{"compound": "Hf₃GeC₂(202̄1) surface", "space_group": "P6₃/mmc, No. 194", "method": "DFT-r2SCAN", "surface energy [J m⁻²]": 2.17}
{"compound": "PbCd₇Be₈O₁₆", "space_group": "I4̄, No. 82", "method": "r2SCANh", "net spin moment [μB per atom]": 0.00}
{"compound": "TiNb₆Mo₃", "space_group": "P2₁/m, No. 11", "method": "DFT-r2SCAN", "enthalpy of formation [eV per atom]": -0.07}
{"compound": "Tm2Ni12As7", "space_group": "P-6", "method": "DFT-r2SCAN", "mass density [g/cm^3]": 9.25, "E_compound − E_competing phases [meV per atom]": -6, "D(EF) [per eV per atom]": 0.52}